DFT results

| Compound | Space group | Case | Theory | Remark | Electron affinity [eV] | observed |
|---|---|---|---|---|---|---|
| cubic Cs2GeBr6(1 1 0) | Fm-3m | film thickness 3.8 Å | HSE03 | - | 4.4 | - |
| orthorhombic Ag2GeS2Te(1 0 0) | Imm2 | film thickness 4.1 Å | DFT (PBEsol) | - | 4.0 | - |
| LiSnAs | R-3m | (10-11) surface, 7.2 Å film | DFT-LDA | - | 3.4 | - |
| tetragonal MgGa2GeN4(1 0 0) | I-42m | film thickness 9.2 Å | HSE12 | - | 5.6 | - |
| cubic Fr2TlAlF6(1 1 0) | Fm-3m | film thickness 9.6 Å | r²SCAN+D3(BJ) | - | 2.0 | - |
| orthorhombic BaAg2GeS4(0 1 0) | I222 | film thickness 10.3 Å | HSE06 hybrid DFT | - | 3.6 | - |
| tetragonal NaBGeO4(1 0 0) | I-4 | film thickness 7.2 Å | r2SCAN meta-GGA | - | 1.9 | - |
| trigonal Sr2CN2F2(10-11) | P-3m1 | film thickness 9.6 Å | DFT (PBEsol) | - | 1.3 | - |
| hexagonal SrHOBr(11-20) | P6_3mc | film thickness 10.4 Å | r2SCAN meta-GGA | - | 1.4 | - |
| W4MoS6Te4 | - | sheet | HSE06 hybrid DFT | doubtful | 3.4 | - |
| orthorhombic Ga3NP2(0 1 0) | Imm2 | film thickness 10.9 Å | PBEsol+D3(BJ) | - | 4.9 | - |
| CaPb2O2Cl2 | - | neutral oxygen vacancy in a sheet, 35-atom simulation cell | DFT-LDA | - | 3.7 | - |
| monoclinic ZrSn2S4Se2 | C2/m | sheet, thickness of 2 layers | HSE06+D3 | - | 5.5 | - |
| Cs2SrSn2S4 | C2/m | (110) surface, 7.9 Å film | HLE16 | - | 2.9 | - |
| tetragonal TiVC(1 0 0) | I-4m2 | film thickness 4.1 Å | DFT (PBEsol) | - | 3.7 | - |
| CsSnFBr2 | P21/m | (010) surface, 6.6 Å film | r²SCAN+D3(BJ)+SOC | doubtful: the cells may differ in a second way, such as a distortion that only some of them made, so their differences needn't come from the stated change | 2.3 | - |
| Mo2SSe2Te | Cm | sheet, 1 layer | r²SCAN+D3(BJ) | doubtful | 3.7 | - |
| orthorhombic GeTe | P2_12_12_1 | sheet, thickness of 2 layers | HSE03 | - | 3.9 | GeTe (R3m): electron affinity = 4.2 eV (2e+20 carriers per cm³, from Al-Al2O3-GeTe junction, tunnelling) |
| K2NiO2 | - | (110) film, about 11 Å thick, with Fe for the outermost Ni | HSE06 hybrid DFT | - | 1.6 | - |
| monoclinic BaAgBiSe3(0 1 0) | P2_1/m | film thickness 4.3 Å | HISS | - | 2.8 | - |
| Mg5Se4Te | I-4m2 | (100) surface, 6.4 Å film | MS0 | - | 2.9 | - |
| Cs2NaTiCl6 | - | (110) film, ca. 11 Å thick, outermost chlorine exchanged for fluorine | HSE06 hybrid DFT | - | 3.3 | - |
| orthorhombic Zn2NBr(1 0 0) | Pna2_1 | film thickness 15.5 Å | SOGGA | - | 4.1 | - |
| monoclinic TiSnS4(0 1 0) | P2_1/c | film thickness 9.2 Å | r2SCAN meta-GGA | - | 5.0 | - |
| R-Nb2O5(0 1 0) | - | film thickness 3.8 Å | r2SCAN meta-GGA | - | 3.9 | Nb2O5 (phase not stated): electron affinity = 4.25 eV (from conduction band minimum versus vacuum) |
| Ag2HgSiS3Te | Cm | (010) surface, 11.9 Å film | HSEsol | - | 4.4 | - |
| orthorhombic Rb2CuTaSe4(0 1 0) | Fddd | film thickness 6.9 Å | HISS | - | 2.1 | - |
| BiAsSe3 | - | neutral selenium vacancy (next to 3 Bi) in a sheet, 45-atom simulation cell | SCAN+rVV10 | doubtful | 4.9 | - |
| tetragonal ordered Ga0.2Al0.8N(1 0 0) | I-4 | film thickness 3.5 Å | rSCAN | - | 4.9 | - |
| tetragonal ordered ZnS0.4Te0.6(1 0 0) | I-4m2 | film thickness 6.2 Å | r2SCAN meta-GGA | doubtful: the cells may differ in a second way, such as a distortion that only some of them made, so their differences needn't come from the stated change | 3.5 | - |
| K4InBr5 | I4/m | (001) surface, 13.1 Å film | MS-B86bl | - | 1.2 | - |
| orthorhombic CdHg4SSe4(0 1 0) | Imm2 | film thickness 8.6 Å | optB88-vdW | - | 4.8 | - |